BaTiO3 (Amm2) (+1.5% biaxial strain in the (010) plane) was studied in LDA (remark: doubtful), where its hole effective mass (harmonic mean over directions) equals 1.176 m₀. HfN₂OTi (Cm, #8) was studied in PBEsol, where its hole effective mass (harmonic mean over directions) equals 0.787 m₀. Within PBE, C₅N₈Si (I-4, #82) (remark: doubtful) is found to have a hole effective mass (harmonic mean over directions) of 1.226 m₀. GeSi2N4 (Pm) (-1.6% uniaxial strain along [001]) was studied in PBEsol, where its hole effective mass (harmonic mean over directions) equals 1.099 m₀, its strain energy equals 2.355 meV per atom and its applied uniaxial stress (σ > 0 for tension) equals -4.083 GPa. Within PBEsol, YScAl2N4 (Pmm2) is found to have a hole effective mass (harmonic mean over directions) of 0.421 m₀. Within PBEsol, Sr2SeSO2 (Cc) is found to have a hole effective mass (harmonic mean over directions) of 1.337 m₀. Bi₂Mg₂Sr (P-3m1, #164) was studied in PBE, where its hole effective mass (harmonic mean over directions) equals 0.082 m₀. Within LDA, AlBi₃O₆ (R3, #146) is found to have a hole effective mass (harmonic mean over directions) of 1.543 m₀. Al₃GaO₈Zn₂ (Cm, #8) (-4.5% equibiaxial strain in (010), other strain components zero) was studied in PBE+D4 (remark: doubtful), where its hole effective mass (harmonic mean over directions) equals 1.601 m₀. Within PBEsol, O₂Si (P1, #1) (remark: doubtful) is found to have a hole effective mass (harmonic mean over directions) of 4.682 m₀. Within PBE, GaInO₆Sc₂ (R3, #146) (remark: doubtful) is found to have a hole effective mass (harmonic mean over directions) of 1.496 m₀. Within PBE, Hf₃S₈Zr (P2/m, #10) is found to have a hole effective mass (harmonic mean over directions) of 0.668 m₀. Within WC, a sheet of TiSn2S4Se2 (remark: doubtful: the gap is so narrow that the bands may be inverted) is found to have a hole effective mass (harmonic mean over directions) of 0.303 m₀. BaCs₂I₆Sn (P4/m, #83) was studied in r²SCAN, where its hole effective mass (harmonic mean over directions) equals 0.389 m₀. Within PBEsol, AlVO4 (I41/a) is found to have a hole effective mass (harmonic mean over directions) of 1.510 m₀. BeCd₂HgTe₄ (Pm, #6) was studied in PBE, where its hole effective mass (harmonic mean over directions) equals 0.143 m₀.